Calculated properties

Nd2S3 [Pnma], at 300 K
functional: DFT-r2SCAN
lattice heat conductivity: 2.7 W/(m K)
phonon thermal conductivity of the isotopically pure crystal: 2.7 W/(m K)
lattice thermal conductivity of a polycrystal with 100 nm grains: 2.0 W/(m K)
lattice contribution to the thermal diffusivity: 1.7 mm²/s
CV per unit volume: 1.61 MJ/(m³ K)
heat-capacity-weighted anharmonic phonon linewidth as a percentage of frequency: 2.0
measured: thermal conductivity = 2.26 W/(m K) (α, 300 K, approximate)

O3W [Im-3], conduction-band electrons
functional: r2SCAN with spin–orbit coupling
remark: The undoped crystal's own electrons and holes change the coefficient by 10 μV/K or more up to 10¹⁸ per cm³ at 900 K, and the second set's often at heavier doping and lower temperature too. Those values hang on the gap, and on giving electrons and holes the same relaxation time. r2SCAN usually makes a gap too narrow. HSE06 gives these bands a gap of 1.89 eV
max. power factor/τ (T = 300 K): 22 ×10¹⁰ W/(m K² s)
max. power factor/τ (T = 600 K): 59 ×10¹⁰ W/(m K² s)
max. power factor/τ (T = 900 K): 95 ×10¹⁰ W/(m K² s)

BGa7N8 [Cm]
functional: DFT-r2SCAN
temperature coefficient of the valence band edge at room temperature (fixed lattice): 0.12 meV/K
shift of the valence band top due to zero-point vibrations in a fixed cell: 118 meV
valence band edge shift at room temperature (fixed lattice): 137 meV

NiAs-type MgTe [P6_3/mmc], at 300 K
functional: r2SCAN+rVV10
median mean free path of heat carriers: 14 nm
median vg (heat carriers): 2.2 km s⁻¹
thermal-conductivity-weighted median phonon lifetime: 6.0 ps

Cr2O13P4 [P2_1/c]
functional: r2SCAN+U and HSE06
highest longitudinal-optic (LO) polar mode frequency: 1350 cm^-1

AuLaMg2Sn [I4mm]
functional: DFT-r2SCAN
plasma energy ħω_p along a: 3.8 eV
ħω_p,c: 2.7 eV

C2Na2Pd [P-3m1], conduction-band electrons
functional: HSE06 with spin–orbit coupling
max. power factor/τ (T = 300 K): 7.9 ×10¹⁰ W/(m K² s)
max. power factor/τ (T = 600 K): 22 ×10¹⁰ W/(m K² s)
max. power factor/τ (T = 900 K): 39 ×10¹⁰ W/(m K² s)

Ca3O7Sn2 [Cmc2_1], at 600 K
functional: DFT-r2SCAN
median mean free path of heat carriers: 19 nm
median vg (heat carriers): 3.3 km s⁻¹
thermal-conductivity-weighted median phonon lifetime: 4.8 ps

Ge2Mg6Si [Immm]
functional: r2SCAN with spin–orbit coupling
remark: The undoped crystal's own electrons and holes change the coefficient by 10 μV/K or more up to 10¹⁹ per cm³ at 600 K and up to 10²⁰ at 900 K, and the second set's often at heavier doping and lower temperature too. Those values, of which some even have their sign reversed, hang on the gap, and on giving electrons and holes the same relaxation time. r2SCAN usually makes a gap too narrow. HSE06 gives these bands a gap of 0.47 eV
300 K conductivity-to-relaxation-time ratio (undoped): 0.0014 ×10¹⁸ per Ω m s
600 K conductivity-to-relaxation-time ratio (undoped): 0.20 ×10¹⁸ per Ω m s
900 K conductivity-to-relaxation-time ratio (undoped): 1.3 ×10¹⁸ per Ω m s

GaS3Sc [Pnma], at 300 K
functional: DFT-r2SCAN
phonon frequency at which cumulative κ_lat reaches 50% of the total: 47 cm^-1
phonon frequency at which cumulative κ_lat reaches 90% of the total: 112 cm^-1

2H-MoSSe
functional: r2SCAN+rVV10
vibrational contribution to the free energy at 50 K: 46 meV/atom
vibrational contribution to the free energy at 100 K: 44 meV/atom
vibrational contribution to the free energy at 200 K: 32 meV/atom
vibrational contribution to the free energy at 298 K: 11 meV/atom
vibrational contribution to the free energy at 600 K: -94 meV/atom
vibrational contribution to the free energy at 1000 K: -292 meV/atom

CuLaTe2 [P2/m]
functional: r2SCAN+rVV10
vibrational contribution to the free energy at 50 K: 18 meV/atom
vibrational contribution to the free energy at 100 K: 12 meV/atom
vibrational contribution to the free energy at 200 K: -17 meV/atom
vibrational contribution to the free energy at 298 K: -57 meV/atom
vibrational contribution to the free energy at 600 K: -225 meV/atom
vibrational contribution to the free energy at 1000 K: -507 meV/atom

BHKO9P2Sc [P-1]
functional: DFT-r2SCAN
average vibrational frequency of the potassium atoms: 115 cm^-1
average vibrational frequency of the scandium atoms: 291 cm^-1
average vibrational frequency of the hydrogen atoms: 1668 cm^-1
average vibrational frequency of the boron atoms: 847 cm^-1
average vibrational frequency of the phosphorus atoms: 654 cm^-1
average vibrational frequency of the oxygen atoms: 531 cm^-1

SrYAgTe2Se [Cmcm]
functional: r2SCAN+rVV10
nearest-neighbour Ag–Se distance: 2.66 Å
nearest-neighbour Ag–Te distance: 2.76 Å
nearest-neighbour Y–Se distance: 2.95 Å
nearest-neighbour Sr–Se distance: 3.15 Å

Li2CdSiO4 [Pmn21], at 300 K
functional: DFT-r2SCAN
phonon frequency at which cumulative κ_lat reaches 50% of the total: 53 cm^-1
phonon frequency at which cumulative κ_lat reaches 90% of the total: 183 cm^-1

BeCsF3 [Pnma]
functional: DFT-r2SCAN
highest phonon frequency ω_max: 994 cm^-1
maximum ωLO(Γ): 994 cm^-1
phonon band centre: 325 cm^-1
Debye temperature θD from the average phonon frequency: 623 K
widest gap in the phonon density of states: 62 cm^-1
E_ZPE: 60.4 meV/atom